Calculated properties

We ran r²SCAN on a crystalline Al<sub>3</sub>Ta electrode on amorphous HfO<sub>2</sub>, interfacial oxygen 4.5 nm⁻² (remark: a learned potential made the glass) and found that its vacuum work function of the electrode cleaved from the insulator is 4.570 eV and its unrelaxed interfacial separation energy per unit area is 2.672 J m⁻².
When a crystalline Ti<sub>3</sub>WN<sub>4</sub> electrode on amorphous HfO<sub>2</sub>, interfacial oxygen 7 nm⁻² is calculated with r²SCAN (remark: a learned potential made the glass), the vacuum work function of the electrode cleaved from the insulator is 6.265 eV.
We ran r²SCAN on a W<sub>3</sub>Nb electrode on amorphous ZrO<sub>2</sub> (remark: a learned potential made the glass) and found that its vacuum work function of the electrode cleaved from the insulator is 4.107 eV and its unrelaxed interfacial separation energy per unit area is 3.411 J m⁻².
When a crystalline RuTc electrode on amorphous ZrO<sub>2</sub>, interfacial oxygen 2 nm⁻² is calculated with r²SCAN (remark: a learned potential made the glass), the vacuum work function of the electrode cleaved from the insulator is 5.109 eV and the unrelaxed interfacial separation energy per unit area is 1.639 J m⁻².
When an IrTc electrode on amorphous Al<sub>2</sub>O<sub>3</sub> is calculated with r²SCAN (remark: a learned potential made the glass), the vacuum work function of the electrode cleaved from the insulator is 4.609 eV and the unrelaxed interfacial separation energy per unit area is 1.953 J m⁻².
We ran r²SCAN on a largely disordered BeSc electrode on amorphous Al<sub>2</sub>O<sub>3</sub>, interfacial oxygen 2 nm⁻² (remark: a learned potential made the glass) and found that its vacuum work function of the electrode cleaved from the insulator is 3.235 eV and its unrelaxed interfacial separation energy per unit area is 3.625 J m⁻².
We ran r²SCAN on an Al<sub>3</sub>Pt electrode on amorphous Al<sub>2</sub>O<sub>3</sub> (remark: a learned potential made the glass) and found that its vacuum work function of the electrode cleaved from the insulator is 4.158 eV and its unrelaxed interfacial separation energy per unit area is 1.889 J m⁻².
When a crystalline PtW electrode on amorphous ZrO<sub>2</sub>, interfacial oxygen 2 nm⁻² is calculated with r²SCAN (remark: a learned potential made the glass), the vacuum work function of the electrode cleaved from the insulator is 5.500 eV and the unrelaxed interfacial separation energy per unit area is 3.047 J m⁻².
We ran r²SCAN on crystalline Ta3HfC4 on amorphous ZrO2 with 4.5 O/nm² between them (remark: a learned potential made the glass) and found that its vacuum work function of the electrode cleaved from the insulator is 5.151 eV.
When a crystalline TaW electrode on amorphous Al<sub>2</sub>O<sub>3</sub>, interfacial oxygen 4.5 nm⁻² is calculated with r²SCAN (remark: a learned potential made the glass), the vacuum work function of the electrode cleaved from the insulator is 4.949 eV and the unrelaxed interfacial separation energy per unit area is 1.850 J m⁻².
When HfTi on amorphous HfSiO4 is calculated with r²SCAN (remark: a learned potential made the glass), the vacuum work function of the electrode cleaved from the insulator is 3.451 eV and the unrelaxed interfacial separation energy per unit area is 3.358 J m⁻².
We ran r²SCAN on a largely disordered NbY electrode on amorphous HfO<sub>2</sub>, interfacial oxygen 2 nm⁻² (remark: a learned potential made the glass) and found that its vacuum work function of the electrode cleaved from the insulator is 3.049 eV and its unrelaxed interfacial separation energy per unit area is 4.088 J m⁻².